Computed values

Li3CuO3 (P42/mnm, no. 136), biaxial ε∥ = -3%, (001) plane by DFT (PBE) -> strain energy 7.520 meV atom⁻¹, average in-plane stress (tensile positive) -3.647 GPa
Sn4S5Se3 (P3m1, no. 156), biaxially strained by -4.5% in the (0001) plane, cell otherwise fixed by MACE-MPA-0+D3(BJ) (machine-learned potential) -> strain energy 53.09 meV atom⁻¹, average in-plane stress (tensile positive) -8.816 GPa
Zr2S3Te (Pmn21, no. 31), biaxial ε∥ = -3%, (010) plane by DFT-LDA -> strain energy 21.32 meV atom⁻¹, average in-plane stress (tensile positive) -4.984 GPa
SnTe, isolated sheet, uniaxial strain εyy = -0.75%, y in-plane and ⊥ shortest lattice vector by PET-OMat-S (machine-learned potential) -> strain energy 0.225 meV atom⁻¹, σ2D (uniaxial, tensile positive) -0.181 N/m
Ba3CdF8 (Pm, no. 6), +2.4% strain applied along the [100] axis by DFT (PBEsol) -> strain energy 1.478 meV atom⁻¹, uniaxial stress (tension positive) 1.426 GPa
anatase TiO2 (I41/amd, no. 141), biaxial ε∥ = -3%, (110) plane by r²SCAN+rVV10 -> strain energy 15.67 meV atom⁻¹, average in-plane stress (tensile positive) -7.089 GPa
dhcp Pd (P63/mmc), +2% biaxial strain in the (0001) plane by MEAM (force field) -> strain energy 9.680 meV atom⁻¹, average in-plane stress (tensile positive) 4.919 GPa
PbSi2C3 (P63mc), -3% biaxial strain in the (11-20) plane by DFT (PBEsol) -> strain energy 30.21 meV atom⁻¹, average in-plane stress (tensile positive) -12.91 GPa
MoTe2, isolated sheet, +2% equibiaxial in-plane strain by LAK -> strain energy 8.723 meV atom⁻¹, mean in-plane stress (σxx + σyy)/2 (negative in compression) 1.865 N/m
Ga4PN3 (P-43m, no. 215), biaxial ε∥ = -2%, (111) plane by DFT (PBEsol) -> strain energy 11.42 meV atom⁻¹, average in-plane stress (tensile positive) -6.993 GPa
HfTiO4 (P21, no. 4), +0.5% strain applied along the [100] axis by DFT (PBE) -> strain energy 0.153 meV atom⁻¹, uniaxial stress (tension positive) 1.159 GPa
WMoS3Se (Cm), -3% biaxial strain in the (100) plane by PET-OMat-S+D3(BJ) (machine-learned potential) -> strain energy 26.44 meV atom⁻¹, average in-plane stress (tensile positive) -8.318 GPa
Mg5ZnO6 (P2/m), -1.2% uniaxial strain along [001] by DFT (PBE) -> strain energy 1.431 meV atom⁻¹, uniaxial stress (tension positive) -3.673 GPa
BaPbSn2S4 (C2/m), +0.5% biaxial strain in the (010) plane by DFT (PBEsol) -> strain energy 0.324 meV atom⁻¹, average in-plane stress (tensile positive) 0.389 GPa
LaLuSi2O7 (C2, no. 5), +4.5% [100]/[010] shear strain by DFT (PBE) -> strain energy 3.593 meV atom⁻¹, shear stress 1.852 GPa
LaLuO3 (P3m1, no. 156), +2% strain applied along the [0001] axis by DFT (PBEsol) -> strain energy 1.793 meV atom⁻¹, uniaxial stress (tension positive) 2.222 GPa
violarite (FeNi2S4) (Fd-3m, no. 227), biaxially strained by -1.5% in the (110) plane, cell otherwise fixed by PET-MAD-S 1.6 (machine-learned potential) -> strain energy 6.469 meV atom⁻¹, average in-plane stress (tensile positive) -4.952 GPa
Nb3AlC2 (P63/mmc), +2% biaxial strain in the (0001) plane, other dimensions held by CHGNet 0.3.0 (machine-learned potential) -> strain energy 11.40 meV atom⁻¹, average in-plane stress (tensile positive) 6.031 GPa
Pt2Ni2GeSi3 (Pm, no. 6), biaxial ε∥ = -1.6%, (001) plane by PET-OMat-S (machine-learned potential) -> strain energy 5.311 meV atom⁻¹, average in-plane stress (tensile positive) -3.848 GPa
Pb5Sn5S6Te4 (Cm), -1.2% biaxial strain in the (100) plane by PET-OMAD-S (machine-learned potential) -> strain energy 3.016 meV atom⁻¹, average in-plane stress (tensile positive) -1.500 GPa
Ba2Cd2BiAsF2 (P4mm, no. 99), biaxially strained by +1% in the (001) plane, cell otherwise fixed by PET-MAD-S 1.6+D3(BJ) (machine-learned potential) -> strain energy 1.659 meV atom⁻¹, average in-plane stress (tensile positive) 1.048 GPa
In5P4As (Imm2, no. 44), +1.5% strain applied along the [010] axis by PBE+D4 -> strain energy 1.492 meV atom⁻¹, uniaxial stress (tension positive) 1.187 GPa
Rb4TiPtBr12 (P-3m1), -1.6% biaxial strain in the (0001) plane by DFT (PBEsol) -> strain energy 2.344 meV atom⁻¹, average in-plane stress (tensile positive) -0.704 GPa
Ga2AlN3 (R3), +2.4% biaxial strain in the (0001) plane by DFT (PBE) -> strain energy 16.15 meV atom⁻¹, average in-plane stress (tensile positive) 9.088 GPa